Calculated properties

| compound | case | theory | remark | potential energy with respect to the substrate at rest and the projectile at infinite separation [eV] |
|---|---|---|---|---|
| pristine tungsten (100) surface | one impact of a neutral 15 eV He atom, incident along the normal, on a line that passes 1.27 Å from W at the top and 1.01 Å from W 1.5 Å below the top, slab at 0 K, at the moment of the greatest force on the projectile | RPBE on r2SCAN geometries | not checked against measurements; one trajectory, not a mean | 13.85 |
| bare monoclinic HfO2(-111) | one impact of a neutral 5 eV O atom, incident along the normal, on a line that passes 0.80 Å from O 1.2 Å below the top and 1.59 Å from Hf 1.2 Å below the top, slab at 0 K, at the moment of the greatest force on the projectile | r2SCAN+rVV10 on r2SCAN geometries | not checked against measurements; one trajectory, not a mean | 2.57 |